DFT results

CCN* → C2* + N* on the Si-terminated tetragonal MoSi2(112) surface
functional: rev-vdW-DF2
remark: this method missed its lab check; a much lower path may exist
ETS − EIS, with the adsorbed reactant as initial state: 1.72 eV